Computed values

Na18Ca2Mg20RhBi19 (No. 75) by r2SCAN+rVV10 => density 4.98 g/cm³, formation energy with respect to competing phases 45 meV atom⁻¹, energy of cohesion 2.42 eV/atom, total DOS at the Fermi energy 0.11 per eV per atom